DFT results

According to the study of doping limits (r²SCAN, against HSE06's band edges), TaCd2N3 in #36 has a p-type doping limit above the VBM of 1.32 eV, an n-type doping limit below the conduction band minimum of -0.77 eV and a lower of the n-type and p-type doping limits of -0.77 eV.
According to r²SCAN+rVV10, NiPt2Ag2 in R-3m has a crystal density of 14.73 g/cm^3, an energy above the convex hull of competing phases of 27 meV per atom, a cohesive energy of the solid of 4.76 eV atom⁻¹ and a density of states at the Fermi energy of 0.60 per eV per atom.
At the HSE06 hybrid DFT level, YAsS in Cmce shows a calculated band-gap energy of 0.00 eV.
According to HSE06 hybrid DFT, SrTa2O6 (strontium metatantalate) in #60 (remark: without LO-TO splitting) has a highest Γ-point phonon frequency of 922 cm-1.
At the r2SCAN meta-GGA level, VGd2O2Se2 in #166 shows a calculated band-gap energy of 1.20 eV.
According to HSE06 hybrid DFT, Ti16PbGe7O48 in #16 has a volume of 19.9 A^3/atom.
According to r2SCAN meta-GGA, Cu at infinite dilution in NbTaC in #29 has a Cu solution energy E_sol of 2.65 eV, a Cu solution enthalpy at saturation of 2.65 eV, a lattice volume change per dissolved copper atom of -3.2 Å³ and a ΔH_sol(saturation) − ΔH_sol(elemental reference) of 0.00 eV.
At the r²SCAN+rVV10 level, the NaCsF2 (011) surface in #62 shows a specific surface energy of 0.47 J/m^2.
At the r²SCAN+rVV10 level, the W10Ta5Rb4N20 (100) surface in #38 shows a specific surface energy of 0.52 J/m^2.
At the r2SCAN meta-GGA level, Si3CO4 in C2/c shows a bulk modulus B of 69 GPa.
At the r2SCAN meta-GGA level, the (111) surface of half-Heusler LiGaSn in F-43m shows a specific surface energy of 0.60 J/m^2.
At the r²SCAN+D4 level, HgK2O2 in #139 shows a bulk modulus B of 35 GPa.